Simulation summary

PBEsol gives Sr2RuTaO6 [P4/mmm] (+1.5% uniaxial strain along [110]) a volume of 13 Å³/atom.

MACE-MPA-0 (machine-learned potential) gives InGaAlP3 [P3m1] (P3m1 order with 33% unlike pairs) a volume of 23 Å³/atom.

MACE-MPA-0+D3(BJ) (machine-learned potential) predicts that BeHgZnTe3 [Cm] has a lowest optical phonon at the zone centre (negative if imaginary) of 33.84 cm⁻¹.

PET-OMat-S (machine-learned potential) gives CaMnBi2 [I-4m2] (+3% uniaxial strain along [100]) an energy relative to the unstrained cell of 4.006 meV/atom and a uniaxial stress, positive in tension of 1.605 GPa.

PBEsol gives HgCdSb [F-43m] (on the lattice of AgCdSb) (remark: without LO-TO splitting) a highest zone-center phonon frequency of 129 cm-1.

rigid-ion Morse (force field) gives Ba3SnTi2O9 [P4/mmm] (+0.8% uniaxial strain along [001]) an energy relative to the unstrained cell of 0.427 meV/atom and a uniaxial stress, positive in tension of 1.284 GPa.

PBEsol gives WTaO4 [P-421m] a formation energy of -2.3 eV/atom.

r2SCAN predicts that β-MoSi2 (+3% biaxial strain in the (0001) plane) has an energy relative to the unstrained cell of 29.47 meV/atom and a mean in-plane stress, positive in tension of 11.21 GPa.